| crystal | symmetry | functional | calculated energy gap [eV] |
|---|---|---|---|
| tetragonal SrCoSi₃ | I4mm | DFT (r2SCAN) | 0.00 |
| orthorhombic ZnAl₂GeN₄ | Pmn2₁ | DFT (r2SCAN) | 3.54 |